Q: What does HISS give for a C vacancy near the interface of SiO2 on the polar faces of 4H-SiC (model 3) (3.2 Å into 4H-SiC from interface 2 (C face, (000-1), 4H-SiC/SiO2), site bonded to 4 Si) (remark: one site in one model; a metastable level in HSE06; the carrier is trapped on other atoms nearby; involves a charge that breaks a bond of the interface's own; the same calculation in HSE06 missed its lab check)?
A: The thermodynamic transition level ε(-1/-2) relative to the 4H-SiC valence band maximum is 2.97 eV.